Calculations on the (0001) surface of beta-Ge3N4 [P63/m] (7.8 Å film) with PBE+D3 yield an E_vac − E_VBM of 5.75 eV. Calculations on a (11-20)-oriented surface of Al4AsGaP4 [R3m] (7.8 Å thick film) with LDA yield a calculated Eg^dir of 1.480 eV. Calculations on AsO6PbSb [P312] with r2SCAN yield an average volume per atom of 13.7 Å³/atom. With PBE, we obtain for C replacing N (site 2 of 6) in Al5GaN6 [Cm] (1 in every 18 substituted) a total spin moment per cell of 1 μB and a maximum spin magnetic moment on a single atom of 0.317 μB. Calculations on a (11-20)-oriented surface of PbSSeSn [R3m] (6.3 Å thick film) with HSE06@PBE yield an E_vac − E_VBM of 4.47 eV. Calculations on a (100)-oriented surface of alpha-OTi [C2/m] (9.7 Å thick film) with rev-vdW-DF2 yield a workfunction of 2.88 eV. Measurements on OTi (phase not stated) find a work function of 4.7 eV (photoemission spectroscopy). Calculations on a neutral lattice vacancy in Ge (32-site supercell) with PBEsol (remark: doubtful: the moment doesn't fit the electron count, so bands are partly filled on this k-mesh) yield a calculated electronic gap between occupied and empty levels of 0.000 eV. Calculations on a neutral Ge antisite on the Si site (next to 1 Ge and 3 Si) in Ge4Si3Sn3 [Cm] (30-atom supercell, referenced to the pure elements) with PBEsol+D3(BJ) (remark: doubtful: it includes the strain energy of another functional's geometry) yield an E_f of -0.14 eV. Calculations on a (010)-oriented surface of Al2PSb [Cm] (8.3 Å thick film) with PBE yield an E_vac − E_VBM of 5.23 eV. With WC, we obtain for the (110) surface of Ti2GaAl [Pmmm] (9.3 Å film) a calculated VBM–CBM gap of 0.00 eV. Calculations on CGeSiSn [P3m1] with PBE yield a DOS within ~0.4 eV of EF of 0.079 states/eV per atom. Calculations on a neutral Zr vacancy in N3TiZr2 [I4/mmm] (30-atom supercell, referenced to the pure elements) with PET-OMAD-S (machine-learned potential) yield an E_f of 3.67 eV. Calculations on Sb replacing Si (next to 4 Hf, 2 Si and 3 Ti) in HfSi2Ti [P2_1/m] (1 in every 16 substituted) with r2SCAN (remark: doubtful: it includes the strain energy of another functional's geometry) yield a ΔE_sub of 2.10 eV. Calculations on a sheet of HfTeS2 [P21/m] (1 layer) with PBE+D3(BJ) (remark: doubtful: differences from other cells or methods may come from unequal k-meshes, smearings or other settings) yield a cleavage energy of 0.51 J/m2. With PBEsol, we obtain for a (111)-oriented surface of cubic Cs2I6Zr (20.0 Å thick film) an E_vac − E_VBM of 5.55 eV. Calculations on SrGaAl2As [P3m1] with SevenNet-l3i5 (machine-learned potential) yield a ΔEf of -0.44 eV per atom.